DFT results

| Crystal | Space group | Case | Theory | Remark | Work function [eV] | experiment |
|---|---|---|---|---|---|---|
| trigonal Sn2Pb3Si3 (11-20) surface | P3m1, trigonal | 6.6 Å thin film | GGA-PBE | - | 4.20 | - |
| orthorhombic Te (tellurium) | Cmmm, orthorhombic | (100) face, 6.8 Å thin film | r²SCAN | doubtful | 4.78 | Te (A8, P3121): work function = 4.76 eV (photoelectric) |
| AlCu | R-3m | (11-20) surface, 8.3 Å film | GGA-PBEsol | - | 4.52 | - |
| monoclinic ZrSnSe4 | C2/m, monoclinic | freestanding sheet, thickness of 2 layers | r²SCAN | - | 6.10 | - |